Calculated properties

DFT-r2SCAN run on NdNiGa (Pnma) finished: superconducting gap without 4f moments = 0.16 meV, gap spread without 4f moments = 44 %, London penetration depth without 4f moments = 89 nm, coherence length without 4f moments = 260 nm, Sommerfeld coefficient with phonon enhancement = 6.3 mJ/(K² mol of formula units), states of both spins at Fermi level = 0.58 per eV per atom
DFT-r2SCAN run on GaPdDy (Pnma) finished: superconducting gap without 4f moments = 0.17 meV, gap spread without 4f moments = 32 %, London penetration depth without 4f moments = 63 nm, coherence length without 4f moments = 380 nm, Sommerfeld coefficient with phonon enhancement = 5.7 mJ/(K² mol of formula units), states of both spins at Fermi level = 0.52 per eV per atom
DFT-r2SCAN run on Al₂Au₂Tb (P4/nmm) finished: superconducting gap without 4f moments = 0.071 meV, London penetration depth without 4f moments = 43 nm, coherence length without 4f moments = 1500 nm, Sommerfeld coefficient with phonon enhancement = 7.1 mJ/(K² mol of formula units), states of both spins at Fermi level = 0.41 per eV per atom, plasma energy = 5.6 eV
DFT-r2SCAN run on AlNiHo (P6̄2m) finished: superconducting gap without 4f moments = 0.28 meV, gap spread without 4f moments = 31 %, London penetration depth without 4f moments = 60 nm, coherence length without 4f moments = 180 nm, Sommerfeld coefficient with phonon enhancement = 8.8 mJ/(K² mol of formula units), states of both spins at Fermi level = 0.79 per eV per atom
DFT-r2SCAN run on SnPd₂Tb (Fm3̄m) finished: superconducting gap without 4f moments = 1.3 meV, gap spread without 4f moments = 45 %, London penetration depth without 4f moments = 78 nm, coherence length without 4f moments = 28 nm, Sommerfeld coefficient with phonon enhancement = 14 mJ/(K² mol of formula units), states of both spins at Fermi level = 0.48 per eV per atom
DFT-r2SCAN run on Au₂DySi₂ (I4/mmm) finished: superconducting gap without 4f moments = 0.036 meV, London penetration depth without 4f moments = 46 nm, coherence length without 4f moments = 3600 nm, Sommerfeld coefficient with phonon enhancement = 4.0 mJ/(K² mol of formula units), states of both spins at Fermi level = 0.24 per eV per atom, plasma energy = 5.1 eV